Calculated properties

MoSe8TaW2 (Pmm2), V_Se⁰ (site 3 of 4), supercell size: 24 atoms; optB88-vdW; density of states within about 0.4 eV of the Fermi level: 0.178 states/eV per atom
CuTi2S4 (I41/amd); GFN1-xTB (tight binding); density of states within about 0.4 eV of the Fermi level: 1.012 states/eV per atom
ordered AlP0.5As0.5 (R-3m), V_Al⁰, supercell size: 52 atoms; PBE; density of states within about 0.4 eV of the Fermi level: 0.360 states/eV per atom
Zr3MoC4 (R-3m); r2SCAN; density of states within about 0.4 eV of the Fermi level: 0.238 states/eV per atom
YTh3 (Pm-3m); PBEsol; density of states within about 0.4 eV of the Fermi level: 1.588 states/eV per atom
MoReS7SeW2 (Pm); PBE+D3(BJ); density of states within about 0.4 eV of the Fermi level: 0.226 states/eV per atom; energy of mixing from W2Mo2S7Se and W2Re2S7Se in the Pm structure: -2.757 meV/atom
NaCl-type lanthanum phosphide, Sr_La, 1 out of 16; AM05 (remark: doubtful); density of states within about 0.4 eV of the Fermi level: 0.240 states/eV per atom
B2 nickel monoaluminide (Pm-3m), Ni_Al⁰, supercell size: 32 atoms; r2SCAN; density of states within about 0.4 eV of the Fermi level: 0.463 states/eV per atom
Ge4Mo3Si4W (P4mm), V_Si⁰ (next to 4 Ge, 5 Mo and 1 Si), supercell size: 24 atoms; PBE; density of states within about 0.4 eV of the Fermi level: 0.415 states/eV per atom
δ3-molybdenum mononitride, N_i⁰, supercell size: 32 atoms; r2SCAN; density of states within about 0.4 eV of the Fermi level: 0.379 states/eV per atom
CHf2N2Zr (P3m1), B_C, 1 out of 4; PBEsol; density of states within about 0.4 eV of the Fermi level: 0.266 states/eV per atom
Hf3ZrN4 (I4/mmm), neutral C interstitial, 32-atom cell; PBE; density of states within about 0.4 eV of the Fermi level: 0.286 states/eV per atom
HfNbS4 (P-3m1); r2SCAN+D3(BJ); density of states within about 0.4 eV of the Fermi level: 0.332 states/eV per atom
TaSiAs (P4/nmm), Zr substituting for Ta, 25% Zr; PBEsol; density of states within about 0.4 eV of the Fermi level: 0.247 states/eV per atom
ordered Sn0.875Ge0.125 (P-43m); PBE; density of states within about 0.4 eV of the Fermi level: 0.120 states/eV per atom
WNbSe2Te2 (P3m1), neutral Nb-on-Te antisite (next to 3 Nb), 24-atom cell; vdW-DF2; density of states within about 0.4 eV of the Fermi level: 0.309 states/eV per atom